Q: What does r2SCAN give for the Si dangling bond with one back bond each to Ge, O and Si near the SiO2/Si0.5Ge0.5(001) interface (Si0.5Ge0.5 strained to Si) (0.7 Å into the Si0.5Ge0.5 from interface 2, total charge +1, reaction: among the atoms of Si-H + H on an anion, a step that breaks O-H and forms H-H) (remark: one path at one site in one model; a more direct path may be much lower; the same calculation in HSE06 missed its lab check)?
A: The ΔE of the transition state vs. lone neutral DB, free H2 and one hole at E_VBM(Si0.5Ge0.5) is 0.73 eV.